Computed values

| Crystal | Symmetry | Case | Method | Remark | Result |
|---|---|---|---|---|---|
| ordered Ge0.2Si0.8 | C2/m | - | DFT-PBEsol | - | bulk modulus 89 GPa |
| Cu2In | Cmcm | - | DFT-HSE06 | without LO-TO splitting | highest zone-center phonon frequency 202 cm-1 |
| In5As4Sb | I-4m2 | +2.4% uniaxial strain along [001] | DFT-r2SCAN | without LO-TO splitting | highest zone-center phonon frequency 222 cm-1 |
| alpha-tantalum hemicarbide | P-3m1 | +1.6% (11-20) biaxial strain, out-of-plane dimension fixed | DFT-HSE06 | - | density of states within about 0.2 eV of the Fermi level 0.209 states/eV per atom; energy relative to the unstrained cell 13.44 meV/atom; mean in-plane stress, positive in tension 9.640 GPa |
| CaMgS2O8 | P-3m1 | - | DFT (LDA) | - | formation energy -2.5 eV/atom |
| CaScCu2Si2 | P-3m1 | - | vdW-DF3-opt2 | - | formation energy -0.6 eV/atom |
| Ba2Tl2O5 | Ima2 | +2.4% biaxial strain in the (001) plane, other dimensions held | DFT-r2SCAN | - | mean distance to the nearest neighbour 2.302 Å; shortest distance from Ba to its first shell of neighbours 2.707 Å; longest distance from Ba to its first shell of neighbours 2.996 Å |
| TiWN2 | I41/amd | - | DFT (LDA) | - | density of states within about 0.2 eV of the Fermi level 0.549 states/eV per atom |
| CsCl-type cobalt monosilicide | - | under biaxial strain of -2.25% in the (001) plane | GW (G0W0 from PBE) | - | calculated band gap 0.0 eV |
| Sr2GeS4 | P21/m | - | DFT-r2SCAN | - | lowest optical phonon at the zone centre (negative if imaginary) -49.39 cm⁻¹; mean electronic relative permittivity 4.548; long-wavelength refractive index (mean over directions) 2.133 |
| Co3CuAl2 | P4mm | - | DFT-HSE06 | doubtful: it relaxed to a cell whose proportions differ from the given one's by over 8% | volume 13 Å³/atom |
| Sc3PtGa5 | P-62m | - | HISS+SOC | - | density of states within about 0.2 eV of the Fermi level 0.165 states/eV per atom |
| Mg2ZnGa5 | Cmmm | - | DFT-PBEsol | - | lowest optical phonon at the zone centre (negative if imaginary) 36.97 cm⁻¹ |
| VMn2 | I4/mmm | - | MACE-MPA-0 (machine-learned potential) | without LO-TO splitting | highest zone-center phonon frequency 275 cm-1 |
| B2NP | P-4m2 | +0.8% biaxial strain in the (001) plane | HSE06@PBE | - | calculated smallest direct gap 1.292 eV |
| LiTaPtZn | F-43m | - | DFT-PBEsol | - | mean electron effective mass 0.33 m_e |